{"formula": "Zn2ScGa3O8", "sg": "R-3m", "xc": "DFT-PBEsol", "remark": "doubtful: it includes the strain energy of another functional's geometry", "energy of mixing from ZnGa2O4 and ZnSc2O4 in the Fd-3m structure [meV/atom]": 25.94}